Calculated properties

| Formula | Space group | Case | Functional | Result |
|---|---|---|---|---|
| Sc4Os7Ge6 | Im-3m | scandium-site tantalum (TaSc), 1 in 8 | r²SCAN | lattice parameter a 8.136 Å; mean distance between the dopant and its 12 nearest neighbours 2.865 Å; change in cell volume per atom -0.038 % |
| Nb5Te4 | I4/m | niobium-site scandium (ScNb) (7-fold site), 1 in 15 | HSE06 | substitution energy -1.44 eV |